Formula & Space group & Case & Functional & Average outward movement of the atoms coordinating the defect site [angstrom] & Maximum host-atom displacement Δr_max [angstrom] \\
\hline
HfO₈TiZr₂ & Cmm2, #35 & neutral V_O (site 4 of 4), 24 atoms/cell & DFT-PBE & -0.054 & 0.194 \\
GeSb4Te4 & P-3m1 & neutral Sb-on-Ge antisite, 36-atom cell & DFT-PBE & 0.076 & 0.103 \\
Cd₆S₃Se₂Te & Cm, #8 & neutral V_Cd (site 5 of 6), 36 atoms/cell & DFT (LDA) & -0.099 & 0.241 \\
GaAlN2 & P3m1 & neutral Al-on-Ga antisite, 36-atom cell & DFT-PBEsol & -0.045 & 0.051 \\
MoS₂Te₂W & P3m1, #156 & neutral V_Te (next to 3 Mo), 24 atoms/cell & PBE+D3(BJ) & -0.052 & 0.074 \\
AlAs₂Ga₃Sb₂ & Pmm2, #25 & neutral V_Ga (site 2 of 3), 32 atoms/cell & DFT-PBE & -0.285 & 0.475 \\
MoS₄W & Pm, #6 & neutral V_S (site 2 of 4), 36 atoms/cell & PBE+D3(BJ) & -0.018 & 0.094 \\
C₂Si & P3m1, #156 & neutral V_C (site 1 of 4), in-plane biaxial strain of -1.2%, (0001) orientation (pseudocubic {111}), 24-atom simulation cell & DFT-PBE & 0.210 & 0.329 \\
MgO₂Zn & Cm, #8 & neutral V_Mg (site 2 of 3), 36 atoms/cell & DFT-PBE & 0.230 & 0.243 \\
CsCl-type BrCs & - & neutral V_Cs, 32 atoms/cell & DFT-PBEsol & 0.113 & 0.209 \\
Al₂AsSb & R3m, #160 & neutral V_Al (next to 1 As and 3 Sb), in-plane biaxial strain of +1.5%, (0001) orientation (pseudocubic {111}), 52-atom simulation cell & DFT (LDA) & -0.380 & 0.439 \\
alpha-BLiO₂ & - & neutral V_B, 32 atoms/cell & DFT-PBEsol & 0.176 & 0.391 \\